| Compound | Space group | measured | Theory | Compressional wave velocity vp [km/s] | Transverse sound velocity vt [km/s] | Debye temp. [K] |
|---|---|---|---|---|---|---|
| AlB2-type chromium diboride | P6/mmm | Debye temperature 545 K (calorimetric, low-temperature specific heat) | revPBE | 9.62 | 5.91 | 971 |